crystal  system  functional  remark  log10 of the reactive sticking coefficient at 300 °C, neglecting site blocking by the layer
reaction Rh(acac)(cod)* → Rh(CH3C(O)CHC(CH2)O)(cod)* + H* on Rh(111) precovered with 10.2 H per nm²  1.57 nm² cell, acac: acetylacetonate, cod: 1,5-cyclooctadiene  harmonic transition-state theory on RPBE//rev-vdW-DF2  any barrier to entering the layer is left out; may be too fast, as any rise to the separated fragments isn't counted  -20.2
bond-breaking step N2H4* → NH2NH* + hydrogen adatom on iridium (111) with a preadsorbed NH density of 7.8 nm⁻²  surface cell area 1.03 nm²  harmonic transition-state theory on RPBE//rev-vdW-DF2  any barrier to entering the layer is left out  -13.3
MoO2Cl2* dissociation to MoOCl2* + O* on H/Mo(321) with 10.8 H atoms/nm²  surface cell area 1.11 nm²  harmonic transition-state theory on rev-vdW-DF2  this method missed its lab check on clean surfaces' barriers; the layer rearranges into a higher form than its reference, and a lower one may exist; may be too fast, as any rise to the separated fragments isn't counted  0.0
reaction RuCp2* → Ru(Cp)* + (Cp)* on Ru(0001) precovered with 10.1 H per nm²  surface cell area 1.59 nm²  harmonic transition-state theory on RPBE//rev-vdW-DF2  the search may have missed a lower arrangement of the layer; DFT didn't follow the whole path; may be too fast, as any rise to the separated fragments isn't counted  -23.8
the reaction SiH3Cl* → SiH2Cl* + H* on Si-terminated tetragonal MoSi2(112) precovered with 12.1 O per nm²  1.24 nm² cell  harmonic transition-state theory on optB88-vdW//rev-vdW-DF2  the same calculation in rev-vdW-DF2 missed its lab check on clean surfaces' barriers; the layer has a lower arrangement that the search missed; the surface itself rearranges; may include a further rebuilding of the surface  -9.6
reaction Cu(hfac)2* → Cu(CF3C(O)CC(CF3)O)(hfac)* + H* on Al-terminated θ-CuAl2(001) precovered with 3.8 C2H5 per nm²  1.83 nm² cell, hfac: hexafluoroacetylacetonate  harmonic transition-state theory on r2SCAN+rVV10//rev-vdW-DF2  the same calculation in rev-vdW-DF2 missed its lab check on clean surfaces' barriers; the barrier may be too high, as the path starts above the reactants' lowest state; the layer rearranges into a higher form than its reference, and a lower one may exist; may be too fast, as any rise to the separated fragments isn't counted  0.0
hydrogen loss from adsorbed Si2H6 (Si2H6* → SiH3SiH2* + H*) on the Si-terminated C54-TiSi2(111) slab carrying 4.4 preadsorbed CH3CH(CH3)O/nm²  surface cell area 1.36 nm²  harmonic transition-state theory on optB88-vdW//rev-vdW-DF2  the same calculation in rev-vdW-DF2 missed its lab check on clean surfaces' barriers; the layer has a lower arrangement that the search missed; the surface itself rearranges; counts from the reactant's rearranged layer; the top may be too high, as its layer is in a higher form than the reactant's; the search may have missed a lower arrangement of the layer; the barrier may be far too high, as the top wasn't joined to the reactant; no saddle, as the path falls straight to the products; further bonds break past the saddle  -13.9
reaction RuO4* → RuO3* + O* on Al-terminated RuAl(100) precovered with 2.8 CH3 per nm²  surface cell area 1.07 nm²  harmonic transition-state theory on RPBE//rev-vdW-DF2  the barrier may be too high, as the path starts above the reactants' lowest state; may be too fast, as any rise to the separated fragments isn't counted  0.0